ordered Mg0.25Hg0.75Te [Pmn21] | r2SCAN+rVV10 | pressure coefficient of the band gap dE_g/dP: 72.8 meV/GPa | calculated dE_g/d ln V: -3.02 eV | calculated rate of change of the minimum vertical gap with the natural logarithm of volume: -3.02 eV | bulk modulus −V(∂P/∂V): 41.5 GPa
Ti5Re4Rh [P4/mmm] | DFT-r2SCAN | Ti 3d PDOS at E_F (states/eV/Ti atom): 0.37 | Re 5d PDOS at E_F (states/eV/Re atom): 0.54 | Rh 4d PDOS at E_F (states/eV/Rh atom): 0.26